According to DFT-LDA, monoclinic (P21/c) HfO2 with Be on 3.12% of the cation sites and compensating vacancies on 1.56% of the O sites (clamped to the polar phase's (111) plane at -2% biaxial strain, in its own lowest orientation, one quasi-random Hf31BeO63 cell) (remark: not checked against measurements; the monoclinic phase is strongly distorted) has a mean static permittivity (at fixed strain) of 20.0, a static permittivity normal to the film (at fixed strain, with its long axis at about 55° to the film's normal, its twofold axis at about 55° to the film's normal and the normal within its acute angle) of 20.2, a mean optical permittivity of 4.92, a lowest principal static permittivity (at fixed strain) of 15.3, a middle principal static permittivity (at fixed strain) of 19.8 and a highest principal static permittivity (at fixed strain) of 24.8.

According to HSE06 on r2SCAN geometries, an In atom (bonded to 5 O; 2.61 Å from the defect) at an O vacancy holding two H (charge 0; as two H on metals; the missing O was bonded to 2 Ga; nearest metals Ga at 1.7 Å, Ga at 1.9 Å, Ga at 2.6 Å, In at 3.4 Å and In at 3.5 Å) in a-InGaO (In:Ga = 1:2) (remark: such values missed their lab check, which had only other elements; a learned potential made the glass; includes a lasting rearrangement of the glass) has a quadrupole coupling C_Q of ¹¹⁵In of 203 MHz.